1. Y2ZrIn (P4/mmm): DFT-r2SCAN interband ε2 (0.5 eV) 61, interband ε2 (0.75 eV) 37, interband ε2 (1 eV) 29, interband ε2 (1.25 eV) 31, interband ε2 (1.5 eV) 30, interband ε2 (2 eV) 18
2. Cd2BiI (I-42d): r²SCAN+rVV10 shifted to the HSE06 gap refractive index at 589 nm (across c) 3.47, refractive index at 589 nm (along c) 4.19
3. Mg2ZrRh2 (Cmmm): DFT-r2SCAN electrons per atom (filled shells, Zr 4d) 2.9, band centre from the Fermi level (filled shells, Zr 4d) -3.16 eV, electrons per atom (filled shells, Rh 4d) 8.6, band centre from the Fermi level (filled shells, Rh 4d) -2.83 eV
4. FrScS2 (R-3m): r²SCAN+rVV10 distance to the next valence band 0.00 eV
5. MgCu4P3 (P4/mmm): DFT-r2SCAN colour CIELAB (L*) 68, colour CIELAB (a*) -2, colour CIELAB (b*) -4, colour CIELAB (C*) 5
6. Fe(BF4)3 (P63/m): r²SCAN+U+rVV10 largest spin moment within a sphere 4.17 μB
7. ordered MnCoNiIn0.5Al0.5 (P-4m2): DFT-r2SCAN absorption of a small sphere in water (400 to 700 nm) 15 μm²/μm³, absorption of a small sphere in water (700 to 1350 nm) 8.0 μm²/μm³
8. Ag2CuHgCl6 (P1): r²SCAN+rVV10 magnetic moment 0.00 μB/atom